Formula	System	Theory	Shortest Ta–O bond length [angstrom]	max. Ta-O bond distance [angstrom]	Ta–O(surf) bond length [angstrom]	Height relative to the topmost heavy atom of the surface before adsorption [angstrom]
α-cristobalite SiO₂(101) slab with single (Q3) silanols at a coverage of 4.9 nm⁻²	Ta atom (bonded to 5 O, and to O of the surface) of intact adsorbed Ta(OMe)5, adsorption density 0.61 nm⁻²	r2SCAN+rVV10	1.88	1.97	2.34	2.2